{"formula": "BaZrO₃ perovskite (1 Mg_Zr + 1 O vacancy per 8 f.u.)", "case": "lowest-energy config. found, stress = 0, SG P4mm", "xc": "r2SCAN+rVV10", "remark": "not checked against measurements; its symmetry isn't settled", "effective coordination number of Zr": 5.8, "largest displacement of Zr from its ideal site [Å]": 0.19, "mean bond length of Mg [Å]": 2.060, "shortest bond of Mg [Å]": 1.969, "effective coordination number of Mg": 4.9, "largest displacement of Mg from its ideal site [Å]": 0.13}
{"formula": "antipolar orthorhombic (Pbca) ZrO2 with Se on 3.12% of the anion sites", "case": "stress-free, Zr32O62Se2 cell", "xc": "r2SCAN+rVV10", "effective coordination number of Zr": 6.6, "mean bond length of Zr [Å]": 2.156, "effective coordination number of O": 3.4, "mean bond length of O [Å]": 2.153, "effective coordination number of Se": 3.9, "mean bond length of Se [Å]": 2.610}